Calculated properties

Compound & System & Method & Remark & Summed infrared intensity of their stretches (before the step, field normal to the surface) [km/mol] \\
\hline
hydrogen-terminated Si(001) 2×1 surface & cell's unreacted Si-H bonds (14, held in place) around the step H* + H* → H2(g) (with one atom from each of two neighbouring top atoms that aren't dimerised (GeH-H and GeH-H); each site atom also has an outer H), cell covering 2.4 square nanometres & PBEsol Born charges & not checked against measurements; rough, from few k-points & 180 \\